First-principles data

We ran r²SCAN+rVV10 on Cu2TeI5Br (P1) and found that its enthalpy of mixing ΔH_mix from the R-3 end members Cu2TeBr6 and Cu2TeI6 is 3.245 meV/atom.